According to HISS, an interface-adjacent O vacancy for o-Hf0.5Zr0.5O2(100) on a-Al2O3 (depth in a-Al2O3 = 0.0 Å, relative to interface 1) (remark: one site in one model; shallow levels aren't counted; a lower structure may be missing) has a lowest-energy charge state with the Fermi level at the valence-band maximum of orthorhombic Hf0.5Zr0.5O2 of 2 e and a q_stable at EF = E_CBM of orthorhombic Hf0.5Zr0.5O2 of -1 e. According to HSE06 + one-dimensional multiphonon theory, V_Se in zinc-blende ZnSe (M_tot = 0 μ_B at q = +2, M_tot = 1 μ_B at q = +1) (remark: one charge is never the lowest (negative U); one vibration describes it poorly; from an extrapolated curve; near or past the s-wave limit, so it only shows fast capture; such values missed their lab check badly, and real capture can be far faster) has a σn (direct multiphonon, 300 K, q = +2) of 2.6e-12 cm², a σn (direct multiphonon, 150 K, q = +2) of 3.5e-12 cm², a σn (direct multiphonon, 450 K, q = +2) of 1.9e-12 cm², a Cn (300 K, direct multiphonon capture, defect charge q = +2 before capture) of 8.5e-05 cm³/s and an apparent activation energy for thermally activated electron capture, from σn(T) near 300 K, capture at charge +2 of -0.02 eV. According to HISS, N_O near the a-SiO2/a-InGaZnO4 interface (5.5 Å into the amorphous SiO2 from interface 1, at a site bonded to 2 Si, Fermi level at the VBM of amorphous InGaZnO4, against N2 molecules and O2 molecules) (remark: one site in one model; not checked against measurements) has an E_f (q = +1) of 4.19 eV, an E_f (q = 0) of 5.48 eV and an E_f (q = -1) of 9.00 eV. According to r2SCAN molecular dynamics, one impact of a neutral 35 eV Ar atom on bare (100)-oriented TiN surface (at normal incidence, aiming point 0.1 Å from the center of the largest gap between surface atoms, line of incidence 1.40 and 1.58 Å from two surface N atoms, substrate at 0 K, depths relative to the highest substrate atom, positive into the substrate) (remark: one trajectory, not a mean) has a depth of the impinging particle after 1 fs of simulation time of -3.82 Å, a depth of the impinging particle after 6 fs of simulation time of -3.17 Å, a depth of the impinging particle after 11 fs of simulation time of -2.52 Å, a depth of the impinging particle after 16.1 fs of simulation time of -1.87 Å, a depth of the impinging particle after 21.4 fs of simulation time of -1.23 Å and a depth of the impinging particle after 26.5 fs of simulation time of -0.73 Å. According to ωB97M-V//r2SCAN+rVV10, C2H4 adsorption on Ge(100)-2×1 with a single H on each atom of every dimer (coverage 0.78 per nm², reacted: C2H5 (with H from the surface, on Ge)) (remark: not checked against measurements; other products may be lower) has a reactive adsorption energy relative to the gas-phase molecule (negative = exothermic) of -1.47 eV. At the r2SCAN+rVV10 level, Mg-substituted polar orthorhombic Hf0.75Zr0.25O2 with Mg on 3.12% of cation sites and 1.56% of the O sites vacant to compensate it (zero stress, single Hf23Zr8MgO63 SQS cell, homogeneous polarization switching with polar and spacer layers interchanged) (remark: this method missed its lab check; another path to the same state is lower; real films switch at far lower fields) shows an intrinsic coercive field from the maximum slope of the switching path, forward of 17.8 MV/cm and an ideal coercive field from the steepest point of the switching energy profile, backward of 15.3 MV/cm. According to r²SCAN, an O atom (bonded to 3 In; 3.19 Å from the defect) at an O vacancy holding one H (charge -1; as H on metal; the missing O was bonded to 1 In, 1 Ga and 2 Zn; nearest metals Ga at 1.8 Å, Zn at 2.1 Å, In at 2.4 Å, Zn at 2.7 Å and Ga at 3.2 Å) in amorphous In-Ga-Zn oxide (In:Ga:Zn = 3:2:1) (remark: not checked against measurements; a learned potential made the glass; it may ionize in a larger cell; metals trap two of the electrons, and in HSE06 such forms are almost never as stable as charge +1; without the cell's charged background, about 0.2 eV higher per unit of positive charge; with the core hole its sign may differ) has an initial-state ΔBE(O 1s) vs. the O mean in the defect-free film of -0.34 eV and an initial-state O 1s core-level binding energy shift relative to the same atom in the defect-free structure of -0.28 eV. At the LC-ωPBE-D3(BJ)/SMD//B3LYP-D4 level, the oxidation of the Ge–Si bond in the SiGe cluster model Ge(SiH3)F2-SiH3 by HO2⁻ in water (microsolvated by 3 additional H2O, etchant at 1 M, multistep oxidative route, not the lowest identified) (remark: this method missed its lab check; rough, as a constrained structure stands in for a saddle; ωB97M-V's barriers for Ge and SiGe are far above those from measured etch rates) shows a ΔG‡(25 °C, largest rise from reactants or any earlier minimum) of 78.9 kJ mol⁻¹. At the optB88-vdW//rev-vdW-DF2 level, Rh(CH2CHCH2)3 adsorbed on Rh(211) with an H precoverage of 11.2 nm⁻² (cell cross-section 1.78 nm^2) (remark: the same calculation in rev-vdW-DF2 missed its lab check on clean surfaces) shows a ΔE_ads (negative for stable adsorption) of -2.22 eV. According to RPBE//r2SCAN+rVV10, diamond(111), with one H on each top C atom, after adsorbing 1.1 O per nm² (0.88 nm^2 surface supercell) (remark: r2SCAN+rVV10 missed its lab check on level shifts) has a modification-induced vacuum level shift, measured against the potential deep inside the slab of 0.13 eV. At the r2SCAN+rVV10 level, a C atom (bonded to 2 H, C and Si) of intact adsorbed (3-aminopropyl)triethoxysilane on bare Mo(110) (coverage 0.65 per nm²) shows a smallest bonded C–H distance of 1.10 Å, a longest C–H bond of 1.13 Å, a C-C bond distance of 1.54 Å, a r(C-Si) of 1.87 Å and a perpendicular height above the outermost heavy atom of the adsorbate-free substrate of 2.9 Å. At the PW6B95-D3(BJ)//ωB97X-D3(BJ) level, the gas-phase ligand exchange WH2Cl4 + BH3 → WH3Cl3 + BH2Cl (remark: not checked against measurements) shows a ΔrH(298 K) of -54.8 kJ mol⁻¹. At the r2SCAN+rVV10 level, the band of the Zn-O stretch of OH bonded to Mo and Zn (one mode per cell) at the reacting site after the step O-H* + MoO2Cl2 → O-MoO2Cl* + HCl on hydroxylated wurtzite ZnO(0001), with 5.6 bridging OH per nm² (1.1 nm² cell) (remark: the slab has an unscreened polarization field; the product may have lower forms) shows a bond length averaged over the stretching bonds of 2.075 Å and an axial component of the bond's Cartesian interatomic force constant of 2.5 eV/Å². At the GGA-PBEsol level, gallium(III) arsenide (GaAs) in F-43m (uniaxial tension along [100] superimposed on a constant hydrostatic pressure of 8 GPa, other stress components relaxed, stress and strain relative to the hydrostatic state) (remark: past the first instability in r2SCAN) shows a σ_true (tension, ε = 25%) of 21.4 GPa. At the HSE06 level, Y on Al's site next to a vacancy of Al in α-Al2O3 in R-3c (in its lowest form at each charge) (remark: not checked against measurements) shows a (−/3−) CTL above the VBM of 1.96 eV, a shift per unit pressure of the (-1/-3) defect level measured from the valence band edge, ET − EV of 13 meV/GPa and a pressure coefficient of the depth of the (-1/-3) charge transition level below the conduction band edge of 39 meV/GPa. At the r2SCAN + transition-state theory level, oxygen vacancy in amorphous Ga–Zn–O (Ga:Zn = 1:5) (remark: a learned potential made the glass; not checked against measurements) shows a sample-to-sample standard deviation of the diffusion activation energy, charge +2, 100–400 °C of 0.17 eV.